DFT results

orthorhombic tritin tetroxide [Pbam]
functional: PET-MAD-S 1.6 (machine-learned potential)
mean lattice thermal conductivity at 300 K: 6.281 W/(m K)
mean lattice thermal conductivity at 300 K with a single isotope of each element: 6.418 W/(m K)